Simulation summary

BaLaPt4 (F-43m) / r2SCAN / density of states within about 0.2 eV of the Fermi level: 0.656 states/eV per atom / shear modulus (Hill average): 45.16 GPa / Young's modulus (Hill average): 122.0 GPa / elastic constant C11: 186.9 GPa / elastic constant C12: 110.5 GPa / elastic constant C44: 50.50 GPa
Sc₄AlC₂Pb (P6̄m2, No. 187) / LDA / density of states within about 0.2 eV of the Fermi level: 0.449 states/eV per atom
RuSe₄ (C2/m, No. 12), +3% (001) biaxial strain / r2SCAN+rVV10 / density of states within about 0.2 eV of the Fermi level: 0.258 states/eV per atom / energy relative to the unstrained cell: 17.28 meV/atom / mean in-plane stress, positive in tension: 4.285 GPa
SrAg₂Sn₂ (P4/nmm, No. 129) / PBEsol (remark: doubtful) / density of states within about 0.2 eV of the Fermi level: 0.490 states/eV per atom
NpIr₂Si₂ (P4/nmm, No. 129) / vdW-DF-cx (remark: not the ground state) / density of states within about 0.2 eV of the Fermi level: 1.735 states/eV per atom / spin polarisation near the Fermi level: 72.35 % / largest spin moment on one atom: 3.373 μB
MnFe2Ge3 (Cmmm) / BEEF-vdW / density of states within about 0.2 eV of the Fermi level: 0.668 states/eV per atom / spin polarisation near the Fermi level: -42.25 % / largest spin moment on one atom: 2.036 μB
YCo₂In (P6₃/mmc, No. 194) / r2SCAN / density of states within about 0.2 eV of the Fermi level: 0.935 states/eV per atom / spin polarisation near the Fermi level: -36.96 % / largest spin moment on one atom: 1.471 μB
LuGe3 (Cmcm) / HSE06 / density of states within about 0.2 eV of the Fermi level: 0.264 states/eV per atom
BaIr₂Sn₅ (Immm, No. 71) / r2SCAN / density of states within about 0.2 eV of the Fermi level: 0.373 states/eV per atom
Sr₂Hg₃ZnGa₄ (P4̄m2, No. 115) / PBEsol / density of states within about 0.2 eV of the Fermi level: 0.342 states/eV per atom
Pt6NiBi (P4/mmm) / PBEsol / density of states within about 0.2 eV of the Fermi level: 1.379 states/eV per atom / spin polarisation near the Fermi level: -45.10 % / shear modulus (Hill average): 50.11 GPa / Young's modulus (Hill average): 139.7 GPa / elastic constant C11: 275.7 GPa / elastic constant C12: 209.6 GPa
CuPt-ordered InAs₀.₅Sb₀.₅ (R3m, No. 160), at 4 GPa / HSE06 / density of states within about 0.2 eV of the Fermi level: 0.010 states/eV per atom
NiSi₂P₃ (Imm2, No. 44), +3% strain applied along the [001] axis / vdW-DF-C09 / density of states within about 0.2 eV of the Fermi level: 0.214 states/eV per atom
Ru₃Ir (Immm, No. 71), keeping the Fe₃Ir lattice / r2SCAN / density of states within about 0.2 eV of the Fermi level: 1.551 states/eV per atom / mean Fermi velocity: 3.564 10⁵ m/s
LaNiGa3 (I4mm), -0.75% uniaxial strain along [001] / mBEEF / density of states within about 0.2 eV of the Fermi level: 0.475 states/eV per atom
Co7Pt (Fm-3m), +3% biaxial strain in the (001) plane / rMGGAC (remark: doubtful: the cells may be in different spin or electronic states, so their differences needn't come from the stated change) / density of states within about 0.2 eV of the Fermi level: 0.522 states/eV per atom / spin polarisation near the Fermi level: -51.48 % / largest spin moment on one atom: 2.029 μB